DFT results

## gallium nitride (GaN), K(Ga), charge 0, spin 1, about Cs symmetry, nucleus: Ga with 4 N at 1.93 to 1.94 Å, 1.94 Å from the atom with the most spin, mean of 2 alike
r2SCAN on HSE06 geometries results
CQ(⁶⁹Ga): 16.2 MHz
Voronoi atomic spin population ρ: -0.008 electrons